Simulation summary

CsKO₈Br₂ in R-3m, no. 166 was studied in HSE06, where its elastic constant C44 equals 4.50 GPa, its Poisson's ratio (Hill average) equals 0.345, its longitudinal speed of sound in a polycrystal equals 2.322 km/s, its transverse speed of sound in a polycrystal equals 1.129 km/s and its elastic Debye temperature equals 140.0 K.

Ni8In in I4/mmm was studied in PET-OMat-S (machine-learned potential), where its elastic constant C44 equals 100.3 GPa, its Poisson's ratio (Hill average) equals 0.325, its longitudinal speed of sound in a polycrystal equals 5.439 km/s, its transverse speed of sound in a polycrystal equals 2.768 km/s and its elastic Debye temperature equals 406.4 K.

Within EAM (force field), Ti₂Co₂Al in P4/mbm, no. 127 (remark: doubtful: it relaxed to a cell whose proportions differ from the given one's by over 8%) is found to have an elastic constant C44 of 53.67 GPa, a Poisson's ratio (Hill average) of 0.389, a longitudinal speed of sound in a polycrystal of 5.101 km/s, a transverse speed of sound in a polycrystal of 2.176 km/s and an elastic Debye temperature of 293.9 K.

Within SevenNet-l3i5 (machine-learned potential), BaInAlTe4 in P4/nbm is found to have an elastic constant C44 of 7.76 GPa, a Poisson's ratio (Hill average) of 0.317, a longitudinal speed of sound in a polycrystal of 2.663 km/s, a transverse speed of sound in a polycrystal of 1.379 km/s and an elastic Debye temperature of 135.9 K.

Within r2SCAN, LiAgGa2S4 in I-4 is found to have an elastic constant C44 of 32.76 GPa, a Poisson's ratio (Hill average) of 0.321, a longitudinal speed of sound in a polycrystal of 4.787 km/s, a transverse speed of sound in a polycrystal of 2.458 km/s and an elastic Debye temperature of 298.2 K.

Within PET-OMat-S (machine-learned potential), LaYNi₄Sn₂ in P-6m2, no. 187 is found to have an elastic constant C44 of 40.29 GPa, a Poisson's ratio (Hill average) of 0.307, a longitudinal speed of sound in a polycrystal of 4.280 km/s, a transverse speed of sound in a polycrystal of 2.260 km/s and an elastic Debye temperature of 283.1 K.

Within PBEsol, Mg₆SnO₈ in Fm-3m, no. 225 is found to have an elastic constant C44 of 114.3 GPa and a Poisson's ratio (Hill average) of 0.213.

MgTl2SiSe4 in I-42m was studied in PET-MAD-S 1.6 (machine-learned potential), where its elastic constant C44 equals 7.07 GPa, its Poisson's ratio (Hill average) equals 0.323, its longitudinal speed of sound in a polycrystal equals 2.667 km/s, its transverse speed of sound in a polycrystal equals 1.365 km/s and its elastic Debye temperature equals 151.7 K.

CsCuF₃ in P4/mbm, no. 127 was studied in PBEsol (remark: doubtful), where its elastic constant C44 equals 24.23 GPa, its Poisson's ratio (Hill average) equals 0.258, its longitudinal speed of sound in a polycrystal equals 3.334 km/s, its transverse speed of sound in a polycrystal equals 1.903 km/s and its elastic Debye temperature equals 248.6 K.

Within PET-OMat-S (machine-learned potential), MgCd6SeTe6 in R3m is found to have an elastic constant C44 of 11.72 GPa and a Poisson's ratio (Hill average) of 0.333.

Within PET-OMat-S (machine-learned potential), Fe₆AlGaSi₄ in P6/mmm, no. 191 is found to have an elastic constant C44 of 78.55 GPa, a highest zone-centre vibration of the computed cell of 453.3 cm⁻¹, an energy of mixing from Fe3GaSi2 and Fe3AlSi2 in the P6/mmm structure of -0.147 meV/atom, a Poisson's ratio (Hill average) of 0.257, a longitudinal speed of sound in a polycrystal of 7.410 km/s and a transverse speed of sound in a polycrystal of 4.238 km/s.

Within PET-OMAD-S (machine-learned potential), RbNbI6 in R-3 is found to have an elastic constant C44 of 6.97 GPa, a highest zone-centre vibration of the computed cell of 166.8 cm⁻¹, a Poisson's ratio (Hill average) of 0.344, a longitudinal speed of sound in a polycrystal of 1.718 km/s, a transverse speed of sound in a polycrystal of 0.837 km/s and an elastic Debye temperature of 82.89 K.